{"formula": "TiSi (titanium monosilicide)", "sg": "Pnma", "case": "Pd diffusion by exchange with a vacancy, on the Ti site, paired with a V_Ti, axes b < c < a", "xc": "DFT-r2SCAN", "Bader charge of Pd (at the transition state) [e]": -0.54, "magnetic moment of Pd (at the transition state) [μB]": 0, "relaxation volume (at the transition state) [Å³]": 4.3, "shortest Pd-Si distance (at the transition state) [Å]": 2.49, "shortest Pd-Ti distance (at the transition state) [Å]": 3.16}
{"formula": "PtAl2 (platinum dialuminide)", "sg": "Fm-3m", "case": "Pd substitutional on Pt (Pd_Pt)", "xc": "DFT-r2SCAN", "Bader charge of Pd [e]": -3.37, "magnetic moment of Pd [μB]": 0, "relaxation volume [Å³]": 0.0, "shortest Pd-Al distance [Å]": 2.56}